[r2SCAN+rVV10] amorphous AlZrLaOxNy (Al:Zr:La = 48:31:21, O:N = 87:13) (remark: a learned potential made the glass; this method failed its lab check; its conductivities tend to be low): Allen–Feldman thermal conductivity κ_AF at T = 600 K = 1.08 W/m-K
[r2SCAN+rVV10] amorphous Si₀.₆₄Sr₀.₂₉Al₀.₀₇O₁.₆₇₅ (remark: a learned potential made the glass; this method failed its lab check; its conductivities tend to be low): Allen–Feldman thermal conductivity κ_AF at T = 100 K = 0.388 W/m-K, Allen–Feldman thermal conductivity κ_AF at T = 150 K = 0.512 W/m-K, Allen–Feldman thermal conductivity κ_AF at T = 200 K = 0.597 W/m-K, Allen–Feldman thermal conductivity κ_AF at T = 250 K = 0.659 W/m-K, Allen–Feldman thermal conductivity κ_AF at T = 400 K = 0.770 W/m-K, Allen–Feldman thermal conductivity κ_AF at T = 500 K = 0.811 W/m-K
[r2SCAN+rVV10] amorphous Ge37Te30S19Se14 (remark: a learned potential made the glass; this method failed its lab check; its conductivities tend to be low): Allen–Feldman thermal conductivity κ_AF at T = 600 K = 0.145 W/m-K
[r2SCAN+rVV10] amorphous Ga₀.₀₆As₀.₃₆Te₀.₅₈ (remark: a learned potential made the glass; this method failed its lab check; its conductivities tend to be low): Allen–Feldman thermal conductivity κ_AF at T = 100 K = 0.131 W/m-K, Allen–Feldman thermal conductivity κ_AF at T = 150 K = 0.136 W/m-K, Allen–Feldman thermal conductivity κ_AF at T = 200 K = 0.138 W/m-K, Allen–Feldman thermal conductivity κ_AF at T = 250 K = 0.139 W/m-K, Allen–Feldman thermal conductivity κ_AF at T = 400 K = 0.140 W/m-K, Allen–Feldman thermal conductivity κ_AF at T = 500 K = 0.140 W/m-K
[r2SCAN+rVV10] amorphous Si₀.₆₉Ca₀.₃₁O₁.₆₉ (remark: a learned potential made the glass; this method failed its lab check; its conductivities tend to be low): Allen–Feldman thermal conductivity κ_AF at T = 100 K = 0.432 W/m-K, Allen–Feldman thermal conductivity κ_AF at T = 150 K = 0.585 W/m-K, Allen–Feldman thermal conductivity κ_AF at T = 200 K = 0.688 W/m-K, Allen–Feldman thermal conductivity κ_AF at T = 250 K = 0.761 W/m-K, Allen–Feldman thermal conductivity κ_AF at T = 400 K = 0.887 W/m-K, Allen–Feldman thermal conductivity κ_AF at T = 500 K = 0.932 W/m-K
[r2SCAN+rVV10] amorphous Hf58Si42 oxide (remark: a learned potential made the glass; this method failed its lab check; its conductivities tend to be low): Allen–Feldman thermal conductivity κ_AF at T = 100 K = 0.331 W/m-K, Allen–Feldman thermal conductivity κ_AF at T = 150 K = 0.447 W/m-K, Allen–Feldman thermal conductivity κ_AF at T = 200 K = 0.533 W/m-K, Allen–Feldman thermal conductivity κ_AF at T = 250 K = 0.597 W/m-K, Allen–Feldman thermal conductivity κ_AF at T = 400 K = 0.710 W/m-K, Allen–Feldman thermal conductivity κ_AF at T = 500 K = 0.749 W/m-K
[r2SCAN+rVV10] amorphous silicon-carbon (20 at.% Si and 80 at.% C, 3.101 g/cm3) (remark: a learned potential made the glass; the glass is under strong stress; this method failed its lab check; its conductivities tend to be low): Allen–Feldman thermal conductivity κ_AF at T = 600 K = 1.98 W/m-K
[r2SCAN+rVV10] amorphous Sn₀.₇₈Si₀.₂₂O₂ (remark: a learned potential made the glass; this method failed its lab check; its conductivities tend to be low): Allen–Feldman thermal conductivity κ_AF at T = 100 K = 0.375 W/m-K, Allen–Feldman thermal conductivity κ_AF at T = 150 K = 0.495 W/m-K, Allen–Feldman thermal conductivity κ_AF at T = 200 K = 0.577 W/m-K, Allen–Feldman thermal conductivity κ_AF at T = 250 K = 0.634 W/m-K, Allen–Feldman thermal conductivity κ_AF at T = 400 K = 0.724 W/m-K, Allen–Feldman thermal conductivity κ_AF at T = 500 K = 0.752 W/m-K
[r2SCAN+rVV10] amorphous Sb₀.₂₂S₀.₇₈ (remark: a learned potential made the glass; this method failed its lab check; its conductivities tend to be low): Allen–Feldman thermal conductivity κ_AF at T = 100 K = 0.145 W/m-K, Allen–Feldman thermal conductivity κ_AF at T = 150 K = 0.158 W/m-K, Allen–Feldman thermal conductivity κ_AF at T = 200 K = 0.164 W/m-K, Allen–Feldman thermal conductivity κ_AF at T = 250 K = 0.167 W/m-K, Allen–Feldman thermal conductivity κ_AF at T = 400 K = 0.171 W/m-K, Allen–Feldman thermal conductivity κ_AF at T = 500 K = 0.172 W/m-K
[r2SCAN+rVV10] amorphous Ge₀.₂₃Sb₀.₁₁Se₀.₆₆ (remark: a learned potential made the glass; this method failed its lab check; its conductivities tend to be low): Allen–Feldman thermal conductivity κ_AF at T = 100 K = 0.128 W/m-K, Allen–Feldman thermal conductivity κ_AF at T = 150 K = 0.136 W/m-K, Allen–Feldman thermal conductivity κ_AF at T = 200 K = 0.140 W/m-K, Allen–Feldman thermal conductivity κ_AF at T = 250 K = 0.142 W/m-K, Allen–Feldman thermal conductivity κ_AF at T = 400 K = 0.145 W/m-K, Allen–Feldman thermal conductivity κ_AF at T = 500 K = 0.145 W/m-K
[r2SCAN+rVV10] amorphous Ga₀.₂₉In₀.₂₉Si₀.₂₉Zn₀.₁₃O₁.₅₈ (remark: a learned potential made the glass; this method failed its lab check; its conductivities tend to be low): Allen–Feldman thermal conductivity κ_AF at T = 100 K = 0.401 W/m-K, Allen–Feldman thermal conductivity κ_AF at T = 150 K = 0.520 W/m-K, Allen–Feldman thermal conductivity κ_AF at T = 200 K = 0.597 W/m-K, Allen–Feldman thermal conductivity κ_AF at T = 250 K = 0.649 W/m-K, Allen–Feldman thermal conductivity κ_AF at T = 400 K = 0.735 W/m-K, Allen–Feldman thermal conductivity κ_AF at T = 500 K = 0.763 W/m-K
[r2SCAN+rVV10] amorphous Ti₀.₅Hf₀.₃₃Al₀.₁₇O₁.₉₁₅ (remark: a learned potential made the glass; this method failed its lab check; its conductivities tend to be low): Allen–Feldman thermal conductivity κ_AF at T = 100 K = 0.430 W/m-K, Allen–Feldman thermal conductivity κ_AF at T = 150 K = 0.647 W/m-K, Allen–Feldman thermal conductivity κ_AF at T = 200 K = 0.814 W/m-K, Allen–Feldman thermal conductivity κ_AF at T = 250 K = 0.937 W/m-K, Allen–Feldman thermal conductivity κ_AF at T = 400 K = 1.14 W/m-K, Allen–Feldman thermal conductivity κ_AF at T = 500 K = 1.20 W/m-K
[r2SCAN+rVV10] amorphous Al₀.₅₆Zr₀.₃₉Hf₀.₀₅O₁.₇₂ (remark: a learned potential made the glass; this method failed its lab check; its conductivities tend to be low): Allen–Feldman thermal conductivity κ_AF at T = 100 K = 0.442 W/m-K, Allen–Feldman thermal conductivity κ_AF at T = 150 K = 0.665 W/m-K, Allen–Feldman thermal conductivity κ_AF at T = 200 K = 0.836 W/m-K, Allen–Feldman thermal conductivity κ_AF at T = 250 K = 0.963 W/m-K, Allen–Feldman thermal conductivity κ_AF at T = 400 K = 1.17 W/m-K, Allen–Feldman thermal conductivity κ_AF at T = 500 K = 1.24 W/m-K
[r2SCAN+rVV10] amorphous Si₀.₆₅P₀.₁₅Ca₀.₁Y₀.₁O₁.₉₂₅ (remark: a learned potential made the glass; this method failed its lab check; its conductivities tend to be low): Allen–Feldman thermal conductivity κ_AF at T = 100 K = 0.407 W/m-K, Allen–Feldman thermal conductivity κ_AF at T = 150 K = 0.542 W/m-K, Allen–Feldman thermal conductivity κ_AF at T = 200 K = 0.634 W/m-K, Allen–Feldman thermal conductivity κ_AF at T = 250 K = 0.700 W/m-K, Allen–Feldman thermal conductivity κ_AF at T = 400 K = 0.820 W/m-K, Allen–Feldman thermal conductivity κ_AF at T = 500 K = 0.865 W/m-K
[r2SCAN+rVV10] amorphous Ti83Al17 oxide (remark: a learned potential made the glass; this method failed its lab check; its conductivities tend to be low): Allen–Feldman thermal conductivity κ_AF at T = 600 K = 1.52 W/m-K
[r2SCAN+rVV10] amorphous Ge60Ta40 oxide (remark: a learned potential made the glass; this method failed its lab check; its conductivities tend to be low): Allen–Feldman thermal conductivity κ_AF at T = 100 K = 0.333 W/m-K, Allen–Feldman thermal conductivity κ_AF at T = 150 K = 0.431 W/m-K, Allen–Feldman thermal conductivity κ_AF at T = 200 K = 0.495 W/m-K, Allen–Feldman thermal conductivity κ_AF at T = 250 K = 0.541 W/m-K, Allen–Feldman thermal conductivity κ_AF at T = 400 K = 0.622 W/m-K, Allen–Feldman thermal conductivity κ_AF at T = 500 K = 0.650 W/m-K
[r2SCAN+rVV10] amorphous Ge₀.₅Te₀.₁₉Se₀.₃₁ (remark: a learned potential made the glass; this method failed its lab check; its conductivities tend to be low): Allen–Feldman thermal conductivity κ_AF at T = 100 K = 0.172 W/m-K, Allen–Feldman thermal conductivity κ_AF at T = 150 K = 0.183 W/m-K, Allen–Feldman thermal conductivity κ_AF at T = 200 K = 0.187 W/m-K, Allen–Feldman thermal conductivity κ_AF at T = 250 K = 0.190 W/m-K, Allen–Feldman thermal conductivity κ_AF at T = 400 K = 0.192 W/m-K, Allen–Feldman thermal conductivity κ_AF at T = 500 K = 0.193 W/m-K
[r2SCAN+rVV10] amorphous Al₀.₅₄Y₀.₂₄Si₀.₁₇B₀.₀₅O₁.₅₈₅ (remark: a learned potential made the glass; this method failed its lab check; its conductivities tend to be low): Allen–Feldman thermal conductivity κ_AF at T = 600 K = 1.18 W/m-K
[r2SCAN+rVV10] amorphous ZrO2 (remark: a learned potential made the glass; this method failed its lab check; its conductivities tend to be low): Allen–Feldman thermal conductivity κ_AF at T = 600 K = 1.25 W/m-K
[r2SCAN+rVV10] amorphous SiAlOxNy (Si:Al = 64:36, O:N = 45:55) (remark: a learned potential made the glass; this method failed its lab check; its conductivities tend to be low): Allen–Feldman thermal conductivity κ_AF at T = 100 K = 0.496 W/m-K, Allen–Feldman thermal conductivity κ_AF at T = 150 K = 0.789 W/m-K, Allen–Feldman thermal conductivity κ_AF at T = 200 K = 1.01 W/m-K, Allen–Feldman thermal conductivity κ_AF at T = 250 K = 1.18 W/m-K, Allen–Feldman thermal conductivity κ_AF at T = 400 K = 1.47 W/m-K, Allen–Feldman thermal conductivity κ_AF at T = 500 K = 1.57 W/m-K
[r2SCAN+rVV10] amorphous Ge–Te–Se (50 at.% Ge, 30 at.% Te and 20 at.% Se) (remark: a learned potential made the glass; this method failed its lab check; its conductivities tend to be low): Allen–Feldman thermal conductivity κ_AF at T = 100 K = 0.170 W/m-K, Allen–Feldman thermal conductivity κ_AF at T = 150 K = 0.180 W/m-K, Allen–Feldman thermal conductivity κ_AF at T = 200 K = 0.184 W/m-K, Allen–Feldman thermal conductivity κ_AF at T = 250 K = 0.186 W/m-K, Allen–Feldman thermal conductivity κ_AF at T = 400 K = 0.188 W/m-K, Allen–Feldman thermal conductivity κ_AF at T = 500 K = 0.189 W/m-K
[r2SCAN+rVV10] amorphous Hf₀.₈₅Ba₀.₁₅O₁.₈₅ (remark: a learned potential made the glass; this method failed its lab check; its conductivities tend to be low): Allen–Feldman thermal conductivity κ_AF at T = 600 K = 0.827 W/m-K
[r2SCAN+rVV10] amorphous Nb₀.₅₃Ti₀.₄₇O₂.₂₆₅ (remark: a learned potential made the glass; this method failed its lab check; its conductivities tend to be low): Allen–Feldman thermal conductivity κ_AF at T = 100 K = 0.441 W/m-K, Allen–Feldman thermal conductivity κ_AF at T = 150 K = 0.619 W/m-K, Allen–Feldman thermal conductivity κ_AF at T = 200 K = 0.747 W/m-K, Allen–Feldman thermal conductivity κ_AF at T = 250 K = 0.839 W/m-K, Allen–Feldman thermal conductivity κ_AF at T = 400 K = 0.994 W/m-K, Allen–Feldman thermal conductivity κ_AF at T = 500 K = 1.04 W/m-K
[r2SCAN+rVV10] amorphous Ge₀.₃₁As₀.₃₇S₀.₃₂ (remark: a learned potential made the glass; this method failed its lab check; its conductivities tend to be low): Allen–Feldman thermal conductivity κ_AF at T = 100 K = 0.180 W/m-K, Allen–Feldman thermal conductivity κ_AF at T = 150 K = 0.196 W/m-K, Allen–Feldman thermal conductivity κ_AF at T = 200 K = 0.204 W/m-K, Allen–Feldman thermal conductivity κ_AF at T = 250 K = 0.208 W/m-K, Allen–Feldman thermal conductivity κ_AF at T = 400 K = 0.212 W/m-K, Allen–Feldman thermal conductivity κ_AF at T = 500 K = 0.213 W/m-K